Calculations on trirutile LiNbWO6(110) surface (O-terminated, with 2 O beneath) with r2SCAN yield an outer atoms move out from slab middle (O) of 0.11 Å.
With r2SCAN+rVV10, we obtain for BaAgScTe3(100) surface [P21/m] (Ag-terminated, with Te beneath) an outer atoms move out from slab middle (Ag) of -0.49 Å.
Calculations on the (10-10) surface of YH3 [P63cm] (ending in H over YH, H and YH3) with r2SCAN yield an outer atoms move out from slab middle (H) of 0.13 Å.
With r2SCAN, we obtain for LaFe2P2(001) surface [I4/mmm] (terminated by a half layer of La, with P beneath) an outer atoms move out from slab middle (La) of -0.43 Å.
Calculations on the (001) surface of GdScS3 [Pnma] (ending in 2 S over S) with r2SCAN yield an outer atoms move out from slab middle (S) of -0.07 Å.
With r2SCAN, we obtain for Al2TiO5(010) surface [Cmc21] (terminated by O (out of AlO2), with Ti, O, O, Al, AlO (out of AlO2) and 2 O beneath) an outer atoms move out from slab middle (O) of -0.03 Å.
Calculations on Rb(110) surface [Im-3m] (Rb-terminated, with Rb beneath) with r2SCAN yield an outer atoms move out from slab middle (Rb) of 0.00 Å.
Calculations on beta-BaP2O6(011) surface (BaO-terminated, with PO2 beneath) with r2SCAN yield an outer atoms move out from slab middle (O) of 0.00 Å and an outer atoms move out from slab middle (Ba) of -0.48 Å.